compound	symmetry	case	functional	calculated band gap [eV]
HfWO5	Cc	on the lattice of TiWO5	HSEsol	3.21